| crystal | space group | theory | result | expt. |
|---|---|---|---|---|
| Al2 La8 Sn1 | Immm | r²SCAN | ⟨q_Bader⟩(La) 0.64 e; ⟨q_Bader⟩(Al) -1.64 e; ⟨q_Bader⟩(Sn) -1.88 e | - |
| La4 O1 Sb1 Sn1 | Cmcm | r2SCAN+rVV10 | relative change in magnetic moment per unit volumetric strain, (dM/M)/(dV/V) 0.73; bulk modulus −V(∂P/∂V) 62.0 GPa | - |
| Cs3 Sb1 Se4 | Pnma | HSE | calculated energy gap 2.55 eV | - |
| Ga3 La3 Zn2 | Cmcm | r²SCAN | electronic DOS at the Fermi energy 0.26 per eV per atom | - |
| B4 Ni1 Tm1 | Pbam | r²SCAN | Fermi-level DOS projected onto Tm 5d orbitals (per eV per Tm atom) 0.31; Fermi-level DOS projected onto Ni 3d orbitals (per eV per Ni atom) 0.68; Fermi-level DOS projected onto B 2p orbitals (per eV per B atom) 0.16 | - |
| Ca1 Ga2 Pt2 Sc1 | P-3m1 | r²SCAN | electronic DOS at the Fermi energy 0.56 per eV per atom | - |
| As1 Fe1 O4 | P6_422 | r2SCAN+U | ΔE_hull 71 meV/atom; calculated density 3.01 g/cm^3 | As1 Fe1 O4 (monoclinic, P21/c): density 4.32 g/cm³ (single crystal, specific gravity) |
| Ag1 F6 Pt1 | P-1 | r²SCAN | single-crystal elastic constant C24 -8.8 GPa; single-crystal elastic constant C25 -5.7 GPa; single-crystal elastic constant C26 -6.8 GPa; single-crystal elastic constant C34 1.7 GPa; single-crystal elastic constant C35 -6.4 GPa; single-crystal elastic constant C36 -2.7 GPa | - |